Computed values

Formula; Space group; Functional; Stiffness matrix element C33 [GPa]; Stiffness matrix element C44 [GPa]; Voigt-Reuss-Hill Poisson ratio ν_VRH; Polycrystalline longitudinal sound velocity [km/s]; Transverse elastic wave velocity in the polycrystal [km/s]; Debye temperature derived from elastic moduli [K]
Ti₂MnIr₂CuGa₂; #115; GGA-PBEsol; 281.2; 120.4; 0.320; 5.417; 2.788; 391.1
Mg₂PdAl; #194; GGA-PBEsol; 112.8; 47.72; 0.271; 5.729; 3.211; 407.3